Simulation summary

A neutral Al-on-Mn antisite in manganese chromium aluminum sulfide Mn₂Cr₃AlS₈ (space group R3̄m) (28-atom supercell, referenced to the pure elements) was studied in r2SCAN, where its ΔE_f equals 0.27 eV. Within LDA, the yttrium neptunium hydride YNp₃H₈ (space group Pm3̄m) is found to have a magnetic moment of 0.96 μ_B/atom.